Compound; Space group; System; Functional; Remark; Result; experiment
RuCuAl4; R-3m; (11-20) surface, 6.1 Å film; LDA; -; "average nearest-neighbor distance 2.442 Å; distance between the top and bottom atomic planes of the slab 4.207 Å; smallest interatomic separation 2.424 Å"; -
VSSe; P63mc; substitutional phosphorus impurity at the sulfur site, 1-in-8 replacement; PBE+D3(BJ); -; "a 3.208 Å; unit-cell parameter c 11.75 Å; mean distance between the dopant and its 3 nearest neighbours 2.341 Å; ΔV_atom/V_atom -0.624 %"; -
Sn3Ge2SiN8; Imm2; -; r²SCAN; -; "a 6.047 Å; b-axis lattice constant 6.109 Å; unit-cell parameter c 8.567 Å"; -
MnFe2; Fmmm; (001) surface, 5.9 Å film; PET-OMat-S (machine-learned potential); -; E_surf 2.50 J/m²; -
Ti2ZrN3; C2/m; substitutional niobium impurity at the zirconium site, 1-in-5 replacement; GGA-PBE; -; DOS within ~0.4 eV of EF 0.435 states/eV per atom; -
dirubidium carbonate (Rb2CO3); P63/mcm; (10-11) surface plane, 4.1 Å thin film; GGA-PBE; -; electron affinity (EA) 0.77 eV; -
chalcopyrite cadmium germanium diarsenide; I-42d; -; GGA-PBEsol; -; volume per atom 25.0 A^3/atom; -
zinc-blende cadmium(II) telluride; -; neutral cadmium on the tellurium site, 32-atom host supercell, Te-rich regime; PBE+D4; doubtful: it includes the strain energy of another functional's geometry; formation energy 3.91 eV; -
AuCuSn2; Imm2; (010) surface, 10.5 Å film; GGA-PBEsol; -; E_surf 1.19 J/m²; -
NiPd; R-3m; (10-10) surface plane, 5.4 Å thin film; PET-OMat-S (machine-learned potential); -; E_surf 1.71 J/m²; -
Si7C; P-4m2; neutral silicon vacancy defect (site 3 of 4), 32 atoms per supercell; LAK; -; DOS within ~0.4 eV of EF 0.167 states/eV per atom; -
PbSnI6; R3; sheet, 1 layer; PBE+D3(BJ); -; electron affinity (EA) 5.36 eV; -
ScInAl2N4; I-4; Ge substituting for In, 1 in 4; PET-OMat-S (machine-learned potential); -; substitutional energy 0.12 eV; -
rhombohedral LaGaO3; R-3c; (11-20) surface, 8.4 Å film; MACE-MPA-0 (machine-learned potential); -; E_surf 0.95 J/m²; -
FeSr2H6; Fm-3m; (111) surface plane, 4.3 Å thin film; GGA-PBEsol; doubtful; ionisation energy 2.31 eV; -
LaCrAsS; P4/nmm; -; r²SCAN; -; "DOS within ~0.4 eV of EF 0.196 states/eV per atom; maximum site-projected spin moment 3.203 μ_B"; -
Mo2S3Se; Pmn21; neutral Mo vacancy (next to 3 S and 3 Se), 24-atom cell, from the pure elements; LDA; doubtful: it includes the strain energy of another functional's geometry; formation energy 5.98 eV; -
zinc telluride (ZnTe); F-43m; (110) surface plane, 4.4 Å thin film; HSE06; -; calculated direct gap Eg,dir 3.193 eV; bulk ZnTe (cubic, F-43m): band gap = 2.25 eV (300 K)
Ta4ZrC5; I4/m; neutral carbon vacancy defect (next to 4 Ta and 2 Zr), 30-atom cell, μi = μi(pure element); MACE-MPA-0 (machine-learned potential); -; formation energy 0.59 eV; -
VTiS4; P-3m1; neutral titanium vacancy defect, biaxially strained by -2.4% in the (0001) plane, supercell of 24 atoms, pure-element chemical potentials; PBE+D3(BJ); -; formation energy 6.92 eV; -
Fe4Re4Hf2CdMg; P1; -; r²SCAN; -; net spin moment 0.62 μB per atom; -
rutile-type chromium(IV) oxide; -; (100) surface plane, 6.7 Å thin film; GGA-PBE; -; net spin moment 0.67 μB per atom; -
FeCo; -; film with its surfaces parallel to the (110) planes, ~10 Å thick, outermost Fe replaced by Al; r²SCAN; -; "DOS within ~0.2 eV of EF 0.251 states/eV per atom; spin polarization near the Fermi level 21.38 %; maximum site-projected spin moment 3.022 μ_B"; -
Cs4Sb3AsP2; Cm; -; GGA-PBE; -; "theoretical density 3.713 g/cm³; average nearest-neighbor distance 3.010 Å; a 9.992 Å; b-axis lattice constant 11.02 Å; unit-cell parameter c 9.647 Å; conventional unit-cell parameter β 119.5 degrees"; -